Simulation summary

[r²SCAN+rVV10] EuBr3·6H2O [P2/c]: nearest neighbours (O–H) = 0.97 Å, nearest neighbours (H–Br) = 2.26 Å, nearest neighbours (Eu–O) = 2.39 Å
[r2SCAN] Y₈Ge₃PSe₄ [R-3m]: nearest neighbours (Y–P) = 2.84 Å, nearest neighbours (Y–Ge) = 2.85 Å, nearest neighbours (Y–Se) = 2.97 Å
[r²SCAN+rVV10] CsRbK₂I₄ [P2/m]: nearest neighbours (K–I) = 3.50 Å, nearest neighbours (Rb–I) = 3.69 Å, nearest neighbours (Cs–I) = 3.76 Å
[r2SCAN] Ca₂Pt₂Sn [C2/c]: nearest neighbours (Pt–Pt) = 2.65 Å, nearest neighbours (Pt–Sn) = 2.70 Å, nearest neighbours (Ca–Pt) = 3.04 Å
[r2SCAN] Hf₂Ni₂InSb [I-42d]: nearest neighbours (Ni–Sb) = 2.59 Å, nearest neighbours (Hf–Ni) = 2.63 Å, nearest neighbours (Ni–In) = 2.67 Å
[r2SCAN] V₆GaSb [Pm-3]: nearest neighbours (V–V) = 2.34 Å, nearest neighbours (V–Ga) = 2.69 Å, nearest neighbours (V–Sb) = 2.73 Å
[r2SCAN] Ag₅Au₆Bi [Immm]: nearest neighbours (Ag–Au) = 2.84 Å, nearest neighbours (Ag–Ag) = 2.89 Å, nearest neighbours (Ag–Bi) = 3.03 Å
[r2SCAN] europium chlorapatite (Eu₅(PO₄)₃Cl): nearest neighbours (P–O) = 1.54 Å, nearest neighbours (Eu–O) = 2.43 Å, nearest neighbours (Eu–Cl) = 3.05 Å
[r²SCAN+rVV10] Bi₂CuMnSe₅ [Cmc2₁]: nearest neighbours (Cu–Se) = 2.37 Å, nearest neighbours (Mn–Se) = 2.62 Å, nearest neighbours (Bi–Se) = 2.77 Å
[r2SCAN] Y2ScP2 [P4/mbm]: nearest neighbours (Y–P) = 2.77 Å, nearest neighbours (Sc–P) = 2.79 Å
[r2SCAN] Ho₂Au₅F₂₁ [P-1]: nearest neighbours (Au–F) = 1.90 Å, nearest neighbours (Ho–F) = 2.13 Å
[r2SCAN] NaMgAlCl₆ [P-31c]: nearest neighbours (Al–Cl) = 2.34 Å, nearest neighbours (Mg–Cl) = 2.49 Å, nearest neighbours (Na–Cl) = 2.83 Å
[r2SCAN] SrNi4As2 [Cmmm]: nearest neighbours (Ni–As) = 2.29 Å, nearest neighbours (Sr–As) = 3.27 Å
[r2SCAN] SrScTiPt₂ [I-4m2]: nearest neighbours (Sc–Pt) = 2.64 Å, nearest neighbours (Ti–Pt) = 2.64 Å, nearest neighbours (Sr–Pt) = 3.44 Å
[r2SCAN] DyPdZn [P-62m]: nearest neighbours (Pd–Zn) = 2.63 Å, nearest neighbours (Dy–Pd) = 2.91 Å
[r2SCAN] Ta₂Sn [I4/mmm]: nearest neighbours (Ta–Ta) = 2.87 Å, nearest neighbours (Ta–Sn) = 2.96 Å
[r2SCAN] Ba4In2Am2O11 [Amm2]: nearest neighbours (In–O) = 2.06 Å, nearest neighbours (Am–O) = 2.17 Å, nearest neighbours (Ba–O) = 2.71 Å
[r2SCAN] Ca₃Sn₂N₂ [I4/mmm]: nearest neighbours (Sn–N) = 2.06 Å, nearest neighbours (Ca–N) = 2.38 Å, nearest neighbours (Ca–Sn) = 3.30 Å
[r²SCAN+U] FrCuVF₆ [Imma]: nearest neighbours (Cu–F) = 1.89 Å, nearest neighbours (V–F) = 1.91 Å, nearest neighbours (Fr–F) = 3.15 Å
[r2SCAN] Mg₄Sb₂O [I4/mmm]: nearest neighbours (Mg–O) = 2.16 Å, nearest neighbours (Mg–Sb) = 2.89 Å
[r²SCAN+U] Co3CrO8 [Cc]: nearest neighbours (Co–O) = 1.83 Å, nearest neighbours (Cr–O) = 1.86 Å
[r2SCAN] CaZnOSe [Pca2₁]: nearest neighbours (Zn–O) = 1.94 Å, nearest neighbours (Ca–O) = 2.26 Å, nearest neighbours (Zn–Se) = 2.43 Å
[r2SCAN] Rh₃Al₅ [Cmmm]: nearest neighbours (Rh–Al) = 2.51 Å
[r2SCAN] Sr₂ScPd₇P₃ [I-4m2]: nearest neighbours (Pd–P) = 2.36 Å, nearest neighbours (Pd–Pd) = 2.81 Å, nearest neighbours (Sc–Pd) = 2.81 Å, nearest neighbours (Sr–P) = 3.09 Å
[r2SCAN] Tl₂U₂O₇ [C2/m]: nearest neighbours (U–O) = 1.85 Å, nearest neighbours (Tl–O) = 2.61 Å
[r2SCAN] Ba₂ScAlO₅ [Cm]: nearest neighbours (Al–O) = 1.75 Å, nearest neighbours (Sc–O) = 1.90 Å, nearest neighbours (Ba–O) = 2.62 Å
[r²SCAN+rVV10] RaMnBi2 [I4/mmm]: nearest neighbours (Mn–Bi) = 2.86 Å, nearest neighbours (Bi–Bi) = 3.28 Å, nearest neighbours (Ra–Bi) = 3.72 Å
[r²SCAN+rVV10] C₂₀H₁₈O [P-1]: nearest neighbours (C–H) = 1.08 Å, nearest neighbours (C–O) = 1.22 Å, nearest neighbours (C–C) = 1.35 Å
[r2SCAN] SmIr₂B₂ [Fddd]: nearest neighbours (Ir–B) = 2.07 Å, nearest neighbours (Sm–B) = 2.99 Å
[r²SCAN+rVV10] La₃SbAs₂ [Immm]: nearest neighbours (La–As) = 3.07 Å, nearest neighbours (La–Sb) = 3.16 Å
[r2SCAN] CaPb₂RuO₆ [R-3]: nearest neighbours (Ru–O) = 1.93 Å, nearest neighbours (Ca–O) = 2.32 Å, nearest neighbours (Pb–O) = 2.47 Å
[r2SCAN] SrIrIn₃ [Imma]: nearest neighbours (Ir–In) = 2.59 Å, nearest neighbours (Sr–In) = 3.55 Å